DFT results

compound & space group & functional & remark & result \\
\hline
Bi4Ga2Se9 & C2/m & r2SCAN+rVV10 & - & low-frequency dielectric constant 25.5 \\
Tc4H3 & Fd-3m & time-dependent r2SCAN & - & main EELS peak energy (TDDFT) 29.0 eV \\
boron triiodide (BI3) & P6_3/mmc, hexagonal & r2SCAN+D4 & - & electron density-of-states effective mass 3.32 m_e; minimum CB to CB+1 separation ΔE_min around the CBM 0.00 eV; electron effective mass in the lightest direction 1.13 m_e; heaviest principal electron mass 4.08 m_e; energy separation to the next conduction band at the CBM 0.02 eV; density of states effective mass of holes m_dh 1.37 m_e \\
K2Pb2O3 & I213 & r²SCAN & without LO-TO splitting & highest-frequency Γ mode without LO–TO splitting 570 cm⁻¹ \\
BaCoH7Mg2 & P3m1, trigonal & r2SCAN+rVV10 & - & largest local moment 0.22 μB; μ_0M 0.04 T; absolute DOS spin polarization at E_F 13 %; energy of the lowest non-ferromagnetic order relative to the ferromagnetic state 17.2 meV per magnetic atom \\
Mn13ZnSi21P & C2 & r²SCAN & - & largest local moment 1.03 μB; μ_0M 0.00 T \\
CsSnBr2Cl & P4/mmm & an independent-particle absorption spectrum (r2SCAN+rVV10, shifted to HSE06's gap) & - & maximum theoretical power conversion efficiency (PCE) of a solar absorber layer 50 nm thick 11.0 %; birefringence Δn at 589 nm 0.307; real refractive index (589 nm) 2.59; theoretical absorption onset relative to the band gap 0.04 eV \\
Al2Ba2O8W & P4bm, tetragonal & r²SCAN & - & formation energy -3.02 eV/atom \\
B2MnMo2 & P4/mbm, tetragonal & r²SCAN & - & transport spin polarisation P_t (negative for minority spin) 0.0 %; minimum plasma frequency over all directions 3.10 eV; maximum plasma frequency over all directions 3.30 eV; ρ_0λ 19.0 10⁻¹⁶ Ω m²; best-axis ρλ product 17.9 10⁻¹⁶ Ω m²; resistivity–mean free path product along the least favorable axis 19.5 10⁻¹⁶ Ω m² \\
ICl3 & P-1 & r2SCAN+rVV10 & - & average electron effective mass 1.07 m_e \\
KAgCrO4 & P63 & r2SCAN+rVV10 & - & net magnetization 0.00 μB/atom \\
Nd3Cu4Sn4 & Immm & r2SCAN, harmonic & - & first phonon band gap edge ratio from r2SCAN (upper/lower, 1 when there is no gap) 1; max. phonon freq. (r2SCAN) 202 cm⁻¹; lowest optical phonon frequency ω_opt(Γ) in r2SCAN (< 0 if imaginary) 34 cm⁻¹; centroid of the Sn-projected phonon DOS calculated with r2SCAN 125 cm⁻¹; square root of the one-axis MSD of tin atoms at 298 K calculated with the r²SCAN functional 0.084 angstrom; square root of the one-axis MSD of tin atoms at 0 K calculated with the r²SCAN functional 0.037 angstrom \\